Task: estimate the LDA result for Nb substituting for Ta in Au3TaS2Te2 (space group Cmm2) (under -0.8% of biaxial strain in the (010) plane (on the ordered crystal's own axes), 1 in 4).
Answer: lattice constant a 8.106 Å, unit-cell parameter b 8.745 Å, unit-cell parameter c 5.881 Å, mean dopant-site bond length (CN = 2) 2.327 Å and volume change per atom -0.086 %